DFT results

Q: What does r²SCAN give for LaCoNiGa5 in Imm2, no. 44?
A: The mean bond length at the Ni site for 7-fold coordination is 2.436 angstrom.